First-principles data

hydroxylated monoclinic HfO2(-111) surface (2.3 terminal OH/nm², 2.3 bridging OH/nm²), surface O atom (bonded to 3 Hf, and to Hf of the adsorbate; 1.2 Å below the adsorbate-free surface's top heavy atom) beside intact adsorbed Hf(OiPr)4, adsorbed at an areal density of 0.57/nm² by r2SCAN+rVV10 => shortest O–Hf bond 2.20 Å, longest O–Hf bond length 2.26 Å, O–Hf bond length to the adsorbate 2.23 Å